First-principles data

VWN₂ (No. 25) ((001) biaxial strain, ε∥ = +2.4%, ε⊥ = 0) was studied in DFT (PBEsol), where its mean nearest-neighbour distance equals 2.134 angstrom, its smallest first-neighbour distance of vanadium equals 2.132 angstrom and its maximum first-shell bond length around vanadium equals 2.150 angstrom.

Within DFT (PBEsol), ordered Sr₀.₅Ca₀.₅Mg₂ (No. 186) ((0001) biaxial strain, ε∥ = -4.5%, ε⊥ = 0) is found to have a mean nearest-neighbour distance of 3.181 angstrom, a smallest first-neighbour distance of magnesium of 2.985 angstrom and a maximum first-shell bond length around magnesium of 3.084 angstrom.

Within DFT-LDA, PbSnSeTe (No. 156) (cell parameters taken from PbHgSeTe) is found to have a mean nearest-neighbour distance of 2.815 angstrom and an average of the 4 shortest interatomic distances from the Sn site of 2.767 angstrom.

PbSi₉ (No. 82) (applied [110]–[001] shear of +5.4%) was studied in r2SCAN meta-GGA, where its mean nearest-neighbour distance equals 2.366 angstrom, its smallest first-neighbour distance of lead equals 2.606 angstrom and its maximum first-shell bond length around lead equals 2.655 angstrom.